DFT results

When a tetragonal Ce₂Ni₃ZnSi₄(1 1 1) slab (P4̄m2) is calculated with DFT (r2SCAN), the work function is 3.65 eV. When orthorhombic Sc₅Sb₄Te (Immm) is calculated with r²SCAN+rVV10, the volume is 25.1 Å³ per atom. When monoclinic lithium orthotantalate (P2/c) is calculated with Boltzmann equation in the hybrid HSE06, the share of the lattice thermal conductivity that is tunnelling between modes at 300 K by the Boltzmann equation in HSE06 is 30.35 %, the ratio of the best direction's lattice thermal conductivity to the worst's at 300 K by the Boltzmann equation in HSE06 is 1.51, the lattice thermal conductivity in its worst direction at 300 K by the Boltzmann equation in HSE06 is 2.04 W/(m K), the mean width of the phonons, as a share of their frequency, at 300 K by the Boltzmann equation in HSE06 is 5.82 % and the mean lattice thermal conductivity in HSE06 at 300 K is 2.49 W/(m K). We ran vdW-DF3-opt2 on tetragonal SrRhBe (P4/nmm) and found that its density is 4.65 g/cm³, its energy above competing phases is 36 meV/atom and its states at Fermi level is 0.47 per eV per atom. When tetragonal Al₂WO₆ (P4₂/mnm) is calculated with DFT (r2SCAN), the density is 6.40 g/cm³, the energy above competing phases is 13 meV/atom and the cohesive energy is 6.43 eV/atom. We ran DFT (r2SCAN) on a monoclinic Ag₂CdSiSe₃S(0 1 0) slab (Cm) and found that its surface energy is 0.41 J/m². When CsCl-type YAg is calculated with DFT (r2SCAN), the shear modulus is 31 GPa and the Young's modulus is 80 GPa. We ran DFT (r2SCAN) on orthorhombic Tb₂FeCo₂ (Immm) and found that its density is 9.08 g/cm³, its energy above competing phases is 42 meV/atom and its states at Fermi level is 0.64 per eV per atom. We ran r²SCAN with the gap of HSE06, with independent particles on scheelite-type strontium molybdate and found that its film's extinction coefficient k at 248 nm is 0.00 and its film's refractive index n at 248 nm is 2.45. We ran DFT (r2SCAN) on a hexagonal HfNbInC(202̄1) slab (P6₃mc) and found that its surface energy is 1.96 J/m². When an orthorhombic Ba₂CdAs₂(0 2 1) slab (Cmc2₁) is calculated with DFT (r2SCAN) (remark: may be polar), the surface energy is 0.68 J/m². We ran Boltzmann equation in r²SCAN+rVV10 on Hg3ZnTe4 (I-42m) and found that its share of the lattice thermal conductivity that is tunnelling between modes at 300 K by the Boltzmann equation in r2SCAN is 15.89 % and its mean width of the phonons, as a share of their frequency, at 300 K by the Boltzmann equation in r2SCAN is 7.30 %.